Within PBEsol, B4 magnesium selenide (-1.5% [1-100] uniaxial strain) is found to have an a of 4.180 Å, a unit-cell parameter c of 6.809 Å, a volumetric mass density of 3.294 g/cm3, a nearest-neighbor distance averaged over all atoms of 2.561 Å, a shortest Se–X distance (X in the first shell) of 2.561 Å and a maximum first-shell bond length around selenium of 2.574 Å. When unstrained MgSe (hexagonal, P63mc) is measured, a = 4.145, c = 6.723 Å. When unstrained MgSe (phase not stated) is measured, the density is 4.21 g/cm³.